First-principles data

Q: What does DFT (PBEsol) give for Fe impurity at the bcc-Mo Σ19(116)[1-10] STGB (one impurity atom per 0.61 nm²) (remark: the same calculation in r2SCAN missed its lab check)?
A: The ΔE_seg for the most stable segregation site, bulk Mo substitutional reference (negative = attractive) is -1.43 eV.